{"compound": "PdPt2Bi", "space_group": "Imma", "method": "r²SCAN", "average net Bader charge per Pd atom [e]": -0.01, "average net Bader charge per Pt atom [e]": -0.46, "average net Bader charge per Bi atom [e]": 0.92}